[HSE06+D3(BJ)] C2H2BClF3N (P-1), at 1 GPa: theoretical smallest direct gap = 6.362 eV
[DFT (LDA)] C16H15 (P-1), at 1 GPa: theoretical smallest direct gap = 1.207 eV
[HSE06@PBE] cubic Cs2GeF6 (No. 225): theoretical smallest direct gap = 8.642 eV
[hybrid DFT (HSE06)] tetragonal PbGeSi4N8 (No. 82), +1.5% shear strain between [100] and [001]: theoretical smallest direct gap = 3.588 eV, energy relative to the unstrained cell = 1.259 meV/atom, shear stress = 2.397 GPa
[hybrid DFT (HSE06)] tetragonal Tl4CdHgSi2Te8 (No. 111): theoretical smallest direct gap = 1.224 eV, median energy of the optical transitions = 3.894 eV
[GW (G₀W₀@PBEsol)] Ba3La4O9 (R3): theoretical smallest direct gap = 4.302 eV
[hybrid DFT (HSE06)] hexagonal ZnS (No. 186), +1.2% uniaxial strain along [11-20]: theoretical smallest direct gap = 3.352 eV [measured: unstrained ZnS (sphalerite, F-43m): band gap = 3.7 eV (0 K)]
[r2SCAN0] tetragonal Cu2AlGaSe4 (No. 82): theoretical smallest direct gap = 2.685 eV, median energy of the optical transitions = 7.113 eV
[hybrid DFT (HSE06)] Ba2Ca2Zn2AsPBi2 (Cm), at 1.5 GPa: theoretical smallest direct gap = 0.877 eV
[hybrid DFT (HSE06)] trigonal CaPbTeO6 (No. 149): theoretical smallest direct gap = 3.645 eV, hole mass (harmonic mean over directions) = 4.829 m_e
[TASK] monoclinic ferrocene (C10H10Fe), at 4 GPa: theoretical smallest direct gap = 3.306 eV
[M06-SX] 2H-BaNiO3, +2% biaxial strain in the (0001) plane: theoretical smallest direct gap = 3.792 eV
[evGW0@r2SCAN] monoclinic Sr3MoO6 (No. 12), -2.25% uniaxial strain along [010], other dimensions held: theoretical smallest direct gap = 4.510 eV
[hybrid DFT (HSE06)] cubic Cs3AsS4 (No. 217): theoretical smallest direct gap = 3.488 eV, hole mass (harmonic mean over directions) = 2.614 m_e
[WC] pyrite-type PbO2, +1% biaxial strain in the (001) plane, other dimensions held (remark: doubtful: the gap is so narrow that the bands may be crossed or inverted): theoretical smallest direct gap = 0.125 eV
[TPSS] Mg2PbO4 (C2/m): theoretical smallest direct gap = 1.438 eV
[hybrid DFT (HSE06)] rhombohedral SrB2S4 (No. 148), +3% biaxial strain in the (0001) plane: theoretical smallest direct gap = 4.032 eV, hole mass (harmonic mean over directions) = 1.790 m_e, energy relative to the unstrained cell = 11.26 meV/atom, mean in-plane stress, positive in tension = 2.489 GPa
[hybrid DFT (HSE06)] post-aragonite CaCO3 (Pmmn), at 4 GPa: theoretical smallest direct gap = 6.441 eV
[hybrid DFT (HSE06)] Mg2Cd2ZnSe5 (Cm): theoretical smallest direct gap = 2.425 eV
[B1WC] orthorhombic SnPSe (No. 52): theoretical smallest direct gap = 2.260 eV
[MVS] monoclinic Al2Ti2O7 (No. 15), +0.75% uniaxial strain along [001]: theoretical smallest direct gap = 4.314 eV
[GW (G₀W₀@r2SCAN)] tetragonal Sr3Sc2O6 (No. 139), +6.75% shear strain between [100] and [001]: theoretical smallest direct gap = 4.105 eV
[DFT-PBEsol] K4HClBr2 (P2/m): theoretical smallest direct gap = 3.956 eV
[DFT (r2SCAN)] Ag3CuY4Te8 (P-4), on the lattice of Ag3CuIn4Te8: theoretical smallest direct gap = 1.747 eV
[HSE06+D3(BJ)] triclinic PF4 (No. 1), on the lattice of AsF4: theoretical smallest direct gap = 7.539 eV
[DFT (LDA)] monoclinic YWN3 (No. 11): theoretical smallest direct gap = 1.335 eV
[DFT (r2SCAN)] orthorhombic Ca2AsN3 (No. 36): theoretical smallest direct gap = 3.115 eV
[DD-RSH-CAM+SOC] monoclinic Ba2Cu2HfS5 (No. 12): theoretical smallest direct gap = 1.653 eV
[GW (G₀W₀@r2SCAN)] trigonal Sr3Ga3Si2SbO14 (No. 150): theoretical smallest direct gap = 6.264 eV, median energy of the optical transitions = 13.39 eV
[DFT-PBEsol] Cd2ZnS3 (Cc): theoretical smallest direct gap = 1.262 eV
[DFT-PBEsol] tetragonal Ba2Ag2ZnO2S2 (No. 139): theoretical smallest direct gap = 0.790 eV
[hybrid DFT (HSE06)] Ga4PAsSb2 (Amm2): theoretical smallest direct gap = 0.719 eV, median energy of the optical transitions = 4.389 eV